compound	symmetry	theory	result
Ru8SrNaO16	No. 83	DFT (r2SCAN)	net moment 0.10 μB/atom
TlBi2O6	P-31m	DFT (r2SCAN)	energy of formation -0.83 eV/atom